Calculated properties

compound & symmetry & case & method & computed largest energy gap near the Fermi level [eV] & computed HOMO-LUMO gap [eV] & experiment \\
\hline
ordered W0.5Mo0.5SeTe & P3m1 & - & HSE03 & 0.821 & 0.821 & - \\
Zn2SiO4 & I-42d & neutral Si vacancy, 28-atom cell & PBE+D3 & 1.580 & 0.510 & undoped Zn2SiO4 (willemite, R-3): band gap 5.4 eV \\
CdO (cadmium(II) oxide) & F-43m & neutral O monovacancy (V_O), supercell of 32 atoms & GGA-PBE & 1.006 & 1.006 & undoped CdO (Fm-3m): optical gap 2.5 eV \\
ordered In0.5Ga1.5O3 & R3 & neutral O monovacancy (V_O) (site 2 of 2), supercell of 40 atoms & r²SCAN & 2.144 & 2.144 & In0.5Ga1.5O3 (alloy): band gap 4.55 eV (film) \\